Calculated properties

Within r²SCAN on r²SCAN+rVV10 geometries, intact adsorbed HfCl4 on bare Cu(100) surface (coverage 0.99 × 10¹⁴ cm⁻²) is found to have a work function with the adsorbate present of 4.81 eV.
Within r²SCAN+rVV10, the band of the bend of SiH bonded to Ge and two Si (2 modes per cell) at the reacting site after the step BH3(g) → BH2* + H* (at two bonded surface atoms (bare Ge and bare Ge)) on otherwise H-covered Si(110) (1.3 nm² cell) (remark: not checked against measurements; the product may have lower forms) is found to have an IR intensity per cell with the field normal to the surface of 1.3 km/mol.
Within r²SCAN+rVV10, the band of the Ge-P stretch of PH2 bonded to Ge (one mode per cell) at the reacting site after the step PH3(g) → PH2* + H* (at two bonded surface atoms (bare Ge and bare Ge)) on otherwise H-covered Ge(110) (1.4 nm² cell) (remark: the product may have lower forms) is found to have a harmonic vibrational wavenumber ν̃ of 338 1/cm and a harmonic frequency of the deuterated isotopologue (D replacing H) of 330 1/cm.
A substitutional vanadium impurity at the Nb site in B-Nb2O5 (under the most favourable growth conditions for the dopant, Δμ_V = -3.88 eV and Δμ_Nb = -5.06 eV relative to the elemental phases) was studied in r²SCAN with HSE06 band edges (remark: not checked against measurements), where its charge-state 0 formation energy (E_F at the VB maximum) equals 0.62 eV, its charge-state -1 formation energy (E_F at the VB maximum) equals 3.53 eV, its charge-state -2 formation energy (E_F at the VB maximum) equals 7.00 eV, its charge-state -3 formation energy (E_F at the VB maximum) equals 10.86 eV and its formation energy for E_F in the middle of the band gap equals 0.62 eV.